r²SCAN on r²SCAN+rVV10 geometries run on 0.5 ML O(3-fold hollow)/Mo(110)-(2×1), surface Mo atom (bonded to O and 10 Mo; 1.2 Å below the surface's top heavy atom; one of 8 alike) finished: Bader charge on Mo in the ground state = 0.37 e, Bader charge of Mo with the core hole (hole charge included) = -0.07 e
r2SCAN run on 2H-molybdenum disulphide, (O_{S} + P_{S}) complex, 2H polytype, at the measured lattice, charge -1, atom: Mo with 1 O at 2.06 Å, 4 S at 2.39 to 2.42 Å and 1 P at 2.44 Å, 2.1 Å from the defect finished: ground-state Bader charge of Mo = 1.29 e, defect-induced change in the Bader charge on molybdenum = 0.03 e
r2SCAN run on Mo(110)/a-Al2O3/Mo(110) (+6.2 O/nm²), added Mo atom (bonded to 4 O at 2.03 to 2.17 Å and 2 Mo at 2.52 to 2.97 Å; 1.9 Å into the amorphous Al2O3 from the electrode's outer plane) at Mo on Al's site (1.9 Å into the amorphous Al2O3 from the electrode's outer plane) in a stack (remark: one small model of the interface; the stack has a lower, rebuilt form; includes a wider rearrangement of the stack) finished: Bader charge on Mo in the ground state = 1.27 e, electron gain Δn at the core-hole site (bands within ~1 eV of E_F) = 0.44
r²SCAN+rVV10 run on one Mo atom on free-standing monolayer h-BN with a four-atom hole (one N and its three neighbours) whose 6 rim atoms are replaced by O, where it lands finished: QTAIM charge of Mo = 0.10 e, Hirshfeld spin moment of Mo = 5.61 μ_B, total spin moment M_tot = 6 μ_B, nearest-neighbour Mo–O distance = 3.13 angstrom, nearest-neighbour Mo–B distance = 3.44 angstrom
r²SCAN+rVV10 run on one Mo atom on free-standing monolayer 1H-MoSe2 with two Se vacancies, one in each face and as close as they can be, where it lands finished: QTAIM charge of Mo = 0.30 e, Hirshfeld spin moment of Mo = 0.00 μ_B, total spin moment M_tot = 0 μ_B, shortest Mo-Mo distance = 2.39 angstrom, nearest-neighbour Mo–Se distance = 2.78 angstrom
r²SCAN on r²SCAN+rVV10 geometries run on β-Si3N4(0001) with 6.0 NH2 and 6.0 NH per nm², Mo atom (in Cl4Mo; bonded to 4 Cl, and to N of the surface) of the adsorbed product of the step N-H* + MoCl5 → N-MoCl4* + HCl, coverage 0.67 per nm² (remark: the product may have lower forms) finished: Bader charge on Mo in the ground state = 2.06 e, Bader charge of Mo with the core hole (hole charge included) = 1.76 e, Mo local magnetic moment (spin part, ground state) = 0.88 μ_B, local spin moment m_s(Mo) with the core hole present = 0.82 μ_B, Bader electrons gained by the adsorbate upon core-hole creation (overestimates the charge transfer) = 0.58
r²SCAN on r²SCAN+rVV10 geometries run on hydroxylated m-HfO2(-111) with terminal and bridging OH coverages of 2.3 and 2.3 nm⁻², Mo atom (in F5Mo; bonded to 5 F, and to 2 O of the surface) of the adsorbed product of the step O-H* + MoF6 → O-MoF5* + HF, at a coverage of 0.76/nm² (remark: the product may have lower forms; less sure, as electrons probably drifted into a level that the hole pulls down) finished: Bader charge of Mo with the core hole (hole charge included) = 2.66 e, Bader electrons gained by the adsorbate upon core-hole creation (overestimates the charge transfer) = 0.82
r²SCAN+rVV10 run on one Mo atom on free-standing pristine monolayer 1T-PtSe2, where it lands finished: QTAIM charge of Mo = 0.69 e, nearest-neighbour Mo–Se distance = 2.62 angstrom, nearest-neighbour Mo–Pt distance = 2.94 angstrom